Calculated properties

Pb<sub>5</sub>Se<sub>4</sub>Te [#12], uniaxial strain ε = +1.5% along [001] by GGA-PBEsol -> strain energy per atom 0.927 meV per atom, uniaxial stress (tension positive) 0.684 GPa
FeB-type TiSi [#62], under biaxial strain of +0.5% in the (001) plane by r2SCAN+D3(BJ) -> V/N 15 Å³/atom